Simulation summary

Crystal	Theory	Remark	Result
α-V₃S(101)/monoclinic ScNbO₄(010) stack	r2SCAN+rVV10	this method failed a lab check: work of separation	interfacial work of separation 2.00 J m⁻²
Pm-3m ErMg(100) on Pmn21 AgCu2PS4(010)	r2SCAN+rVV10	this method failed a lab check: work of separation	interfacial work of separation 4.03 J m⁻²
WSi₂ contact to SiGe(110)	r²SCAN	-	specific interface energy γ_i 1.81 J m⁻²
Sc₀.₈Al₀.₂O₁.₂₉N₀.₁₄–GaN interface	dielectric-dependent PBE0	a learned potential made the glass	calculated dielectric film band gap (E_g) 5.190 eV
Y₅Si₃ contact to 4H-SiC(0001)	r2SCAN with HSE06 band edges	this method failed its lab check	n-type Schottky barrier 1.09 eV; p-type Schottky barrier 2.05 eV
amorphous Mg0.7Ti0.3O0.95N0.24 on GaN	dielectric-dependent PBE0	a learned potential made the glass	calculated dielectric film band gap (E_g) 4.745 eV
Gd contact to F-terminated diamond(111)	r2SCAN with HSE06 band edges	this method failed its lab check; 4f levels left out	n-type Schottky barrier 1.25 eV; p-type Schottky barrier 4.05 eV
Sn₀.₆Sc₀.₄O₁.₈–4H-SiC interface	r2SCAN with hybrid band edges	a learned potential made the glass; this method failed a lab check: barrier for electrons	conduction-edge offset (barrier for electrons) -1.158 eV
VPt₃ contact to CdTe(110)	r2SCAN with HSE06 band edges	this method failed its lab check	n-type Schottky barrier 0.11 eV; p-type Schottky barrier 1.13 eV
largely disordered Sr₃Pt/HfO₂ gate stack, with 2 interfacial O atoms per nm²	r2SCAN with HSE06 band edges	a learned potential made the glass; doubtful	p-type Schottky barrier 4.613 eV
trigonal BaMg₂P₂(0001)/trigonal Tm₂O₂S(0001) junction	r2SCAN+rVV10 with HSE06 band edges	4f levels left out	valence band discontinuity ΔE_v (positive if higher in BaMg₂P₂) 1.82 eV; conduction band discontinuity ΔE_c (positive if higher in BaMg₂P₂) -0.56 eV
Ni₂Si contact to Si(100)	r²SCAN	-	specific interface energy γ_i 1.13 J m⁻²
NaTl-type LiGa(111)/monoclinic AlGa₃N₄(010) [wurtzite (11-20)] stack	r2SCAN+rVV10	this method failed a lab check: work of separation	interfacial work of separation 1.51 J m⁻²
SiO₂(101) [P4₁2₁2]/orthorhombic CaBr₂(110) stack	r2SCAN+rVV10	-	interfacial work of separation 1.74 J m⁻²; shortest nearest-neighbour distance across the interface 2.10 Å; interface dipole 1.94 eV
crystalline Mo/ZrO₂ gate stack, with 7 interfacial O atoms per nm²	r²SCAN	a learned potential made the glass	metal work function after separation from the dielectric 5.488 eV; rigid work of separation 2.146 J m⁻²
tetragonal MnO₂(100) contacted by trigonal Ta₂C(011̄1)	r2SCAN+rVV10 with HSE06 band edges	this method failed a lab check: a barrier's change between two metals on one substrate	n-type Schottky barrier 0.12 eV; p-type Schottky barrier 1.66 eV
rhombohedral Pt₂Te₃(0001)/cubic TiW(111) [bcc (111)] stack	r2SCAN+rVV10	-	interfacial work of separation 2.57 J m⁻²; shortest nearest-neighbour distance across the interface 2.74 Å; ΔΦ (Pt₂Te₃ relative to TiW) 1.13 eV
HfO₂(010) [Pbca] contacted by β-Ta₂N(101̄0)	r2SCAN+rVV10 with HSE06 band edges	this method failed a lab check: a barrier's change between two metals on one substrate	n-type Schottky barrier 1.93 eV; p-type Schottky barrier 4.08 eV
β-Mo₂N(101)/cubic Mg₂Ge(110) stack	r2SCAN+rVV10	-	shortest nearest-neighbour distance across the interface 2.42 Å; interface dipole -0.42 eV
Cmcm HfSi2(001) on F-43m ScPdSb(110)	r2SCAN+rVV10 with HSE06 band edges	this method failed a lab check: a barrier's change between two metals on one substrate	n-type Schottky barrier 0.43 eV; p-type Schottky barrier -0.03 eV
La₃Mo/ZrO₂ gate stack	r²SCAN	a learned potential made the glass; this method failed a lab check: effective work function on HfO₂	metal gate effective work function 3.515 eV
Co₃Bi/ZrO₂ gate stack	r2SCAN with HSE06 band edges	a learned potential made the glass; doubtful	p-type Schottky barrier 3.546 eV
crystalline Tc3Zr on amorphous ZrO2 with 7 O/nm² between them	r²SCAN	a learned potential made the glass	metal work function after separation from the dielectric 4.472 eV; rigid work of separation 3.279 J m⁻²
ScGa contact to GaN(101̄0)	r2SCAN with HSE06 band edges	this method failed its lab check	n-type Schottky barrier 0.95 eV; p-type Schottky barrier 2.21 eV